First-principles data

Compound	Space group	System	Theory	Substitution energy [eV]
Ta3B2	P4/mbm	Zr_{Ta} center (12-fold site), sublattice concentration 1/24	PET-OMat-S (machine-learned potential)	0.95